DFT results

| Crystal | Symmetry | System | Theory | Density of states within about 0.2 eV of the Fermi level [states/eV per atom] |
|---|---|---|---|---|
| SrSnP(001) surface | P4/nmm, no. 129 | 8.9-Å-thick slab | r2SCAN | 0.480 |
| W2B(101) surface | I4/mcm, no. 140 | 9.0-Å-thick slab | PBEsol | 0.568 |